Simulation summary

compound; symmetry; functional; remark; ΔEf [eV/atom]
GaSeS; P1; HSE06; doubtful: it includes the strain energy of another functional's geometry; -0.52
MgCd2CuO4; Cmmm, no. 65; LDA; doubtful: it includes the strain energy of another functional's geometry; -1.33
AuCu4Mg2Zn2; Imm2; WC; doubtful: it includes the strain energy of another functional's geometry; -0.14
ordered WSe1.25Te0.75; Cm, no. 8; SCAN; doubtful: it includes the strain energy of another functional's geometry; -0.31
ordered Al0.25In0.75S; Pm, no. 6; r2SCAN; doubtful: it relaxed to a cell whose proportions differ from the given one's by over 8%; -0.77
K2PdCd2Cl8; C2/m, no. 12; r2SCAN; -; -1.45
HfZr2TiO8; C222, no. 21; HSE06; -; -3.55
CoAg; P-3m1, no. 164; PBEsol; -; 0.37
Ba4Sn2Bi5; P2/m, no. 10; SG4; doubtful: it includes the strain energy of another functional's geometry; -0.71
Ca3RhCu; P21/m, no. 11; PBEsol; -; -0.21
Zr2V2CuAg3Ga8; Fmm2, no. 42; PBEsol; -; -0.16
Zn5SSe2Te2; I-4m2, no. 119; HSE06; -; -0.76